DFT results

formula  case  method  d(Ge–Se) for the 4 closest Se atoms [Å]  k_stretch(Ge–Se) for the 4 nearest Se atoms [eV/Å²]
ZnSe  Ge_Zn, charge state +2  r2SCAN meta-GGA  2.41  6.4